DFT results

Calculations on LiNbO3-type MgSnO3 with r²SCAN yield a D_calc of 5.70 g/cm^3, a decomposition energy (negative if stable) of 6 meV atom⁻¹ and a cohesion energy of 5.01 eV/atom.
With r²SCAN, we obtain for Ba2 O4 Ta1 (I4/mmm) a lowest optical phonon frequency ω_opt(Γ) of 93 cm⁻¹ and a highest Γ-point phonon frequency without LO–TO splitting of 543 cm⁻¹.
Calculations on ordered Cd0.2Zn0.8Te (P3m1) with r²SCAN yield a rigidity modulus of 22 GPa and a modulus of elasticity of 56 GPa.
Calculations on C1 N1 S2 Ti4 (P-3m1) with r²SCAN yield a calculated band gap of 0.0 eV.
Calculations on Au1 Cd1 Pd4 (C2/m) with r²SCAN yield a bulk elastic modulus of 159 GPa.
With HSE, we obtain for RbCO2N3 (Pm) a total magnetic moment per atom of 0.0 Bohr magnetons per atom.
Calculations on monoclinic Cu2SiS3 (Cc) with r2SCAN+rVV10 yield a bulk elastic modulus of 93 GPa.
Calculations on Hf1 Os1 Si1 (Ima2) with r²SCAN yield a volume of 16 Å^3/atom.
With Boltzmann equation in r2SCAN, we obtain for La6WO12 (R-3) a relative coherence contribution to the lattice thermal conductivity at 300 K (BTE, r2SCAN) of 12.09 %, a ratio of maximum to minimum directional lattice thermal conductivity at 300 K from the Boltzmann transport equation with the r2SCAN functional of 1.23, a minimum principal component of κ_ph(300 K) from the BTE at the r²SCAN level of 3.25 W/(m·K), a mean fractional phonon linewidth at T = 300 K from r²SCAN Boltzmann transport calculations of 2.78 % and a κ_l,avg (300 K, phonon BTE, r2SCAN) of 3.50 W/(m·K).
With r2SCAN+rVV10, we obtain for Ag3 P1 Te4 (Pmn2_1) a bulk elastic modulus of 41 GPa.
With PBEsol, for the best-conducting or the mean polarisation, we obtain for Sc4RhIn (F-43m) (wavelength: 633, thickness: 10) (remark: above a zero of ε1 at 0.51 eV that is too damped to count) a lowest plasmon energy for the most conductive or the average polarisation of 12.48 eV.
Calculations on Ag4 Ge2 Hg1 S7 (Cc) with r2SCAN+rVV10, harmonic yield a single-axis r.m.s. atomic displacement √⟨u²⟩ of Ag at T = 298 K (r2SCAN with van der Waals correction) of 0.2034 Å.
With r2SCAN+rVV10, we obtain for ordered Mg0.5Zn0.5Se0.5S0.5 (P3m1) a lattice thermal conductivity along the a axis at 300 K from the Boltzmann transport equation with r2SCAN of 18.90 W/(m·K), a b-axis lattice thermal conductivity at 300 K from the Boltzmann transport equation with r2SCAN of 18.90 W/(m·K), a c-axis κ_lat at 300 K from first-principles Boltzmann transport (r²SCAN) of 13.65 W/(m·K), a r2SCAN BTE mean free path Λ_50 at 50% thermal conductivity accumulation at 300 K of 100.8 nm, an isotopically pure average lattice thermal conductivity at 300 K (r2SCAN, BTE) of 18.01 W/(m·K) and a 4ph scattering rate Γ_4ph normalised by the total rate for heat-carrying modes at 300 K (BTE with r2SCAN force constants) of 14.3 %.
Calculations on K6 Se4 Zn1 (P6_3mc) with r2SCAN with the gap of HSE06, with independent particles yield a film extinction coefficient at 193 nm of 1.39 and a film refractive index at 193 nm of 2.01.
Calculations on Ca3 Ge1 N1 (Pm-3m) with r²SCAN yield a formation energy of -0.9 eV/atom.
Calculations on Cu3 Sc1 Se3 (R-3) with HSE06 with independent particles, at long wavelengths yield a static birefringence Δn (HSE06, IPA) of 0.176 and a static refractive index (HSE06, independent-particle approximation) of 3.02.
With DD-RSH-CAM with spin-orbit coupling, we obtain for Cd1 Cu2 S3 Se1 Si1 (Cm) a calculated band gap of 2.7 eV.
Calculations on As3 Sb1 Te6 (P2_1/m) with r2SCAN+rVV10 yield a rigidity modulus of 9 GPa and a modulus of elasticity of 23 GPa.
With r²SCAN, we obtain for Ge4 Zr5 (P4_12_12) a transport spin polarisation P_t (negative for minority spin) of 0.00 %, a minimum plasma frequency over all directions of 1.51 eV, a max. eigenvalue of the ω_p tensor of 2.21 eV, a ρλ of 30.1 10⁻¹⁶ Ω m², a best-axis ρλ product of 25.5 10⁻¹⁶ Ω m² and a resistivity–mean free path product along the least favorable axis of 47.1 10⁻¹⁶ Ω m².
Calculations on As4 Be2 Ge1 Pb1 (I-4) with AMSET without the carriers' screening of phonons (r2SCAN's bands fitted to HSE06's, with spin-orbit coupling) yield an AMSET-calculated electron mobility μ_e at 900 K of 144 cm² V⁻¹ s⁻¹, an n-type PF_max at 900 K calculated with AMSET of 30.9 μW/(cm K²), an n-type Seebeck coefficient S (10¹⁹ cm⁻³, 900 K, AMSET) of -246 μV K⁻¹, a peak n-type ZT at 900 K with an assumed lattice thermal conductivity of 1.01, a μ_e (AMSET, 900 K, second-best axis) of 186 cm² V⁻¹ s⁻¹ and an inverse electron lifetime due to polar phonons in the impurity-free crystal at 900 K of 36.9 per ps.
Calculations on ordered AlAs0.5P0.5 (P-4m2) with r²SCAN yield a D_calc of 3.06 g/cm^3, a decomposition energy (negative if stable) of 7 meV atom⁻¹ and a cohesion energy of 4.04 eV/atom.
With r²SCAN, we obtain for La6 Se8 Tb1 (Fm-3m) an intraband plasma energy at the r2SCAN level of 3.45 eV, a 300 K resistivity of 8-nm-wide square nanowires calculated with the r²SCAN functional of 48.6 micro-ohm cm, a phonon contribution to the electrical resistivity at 77 K (Ziman formula) of 6.79 micro-ohm cm, a Drude relaxation time at 300 K (r2SCAN) of 11.7 fs, a temperature coefficient of resistivity (TCR) due to electron-phonon scattering at 300 K, calculated with r2SCAN of 0.348 % per K and a resistivity anisotropy ρ_max/ρ_min (r2SCAN) of 1.00.
With r2SCAN+rVV10, we obtain for In4 Pd1(111) (P4/nbm) a surface energy σ of 0.7 J m⁻².
With Boltzmann equation in r2SCAN, we obtain for C4 Hf6 Pt1 (Cmcm) a relative coherence contribution to the lattice thermal conductivity at 300 K (BTE, r2SCAN) of 1.15 % and a mean fractional phonon linewidth at T = 300 K from r²SCAN Boltzmann transport calculations of 0.40 %.